hydroxylated monoclinic HfO2(-111), with 2.3 terminal OH and 2.3 bridging OH per nm², Co atom (in C2CoNO3; bonded to N and 2 C, and to O of the surface) of the adsorbed product of the step Co(CO)3(NO) → Co(CO)2(NO)* + CO, coverage 0.76 per nm² | r2SCAN+rVV10 (remark: the product may have lower forms) | Co–N bond length: 1.64 angstrom | shortest Co–C bond: 1.77 angstrom | maximum Co–C bond length: 1.78 angstrom | Co(adsorbate)-O(surface) bond distance: 1.99 angstrom | perpendicular height above the outermost heavy atom of the adsorbate-free substrate: 0.8 angstrom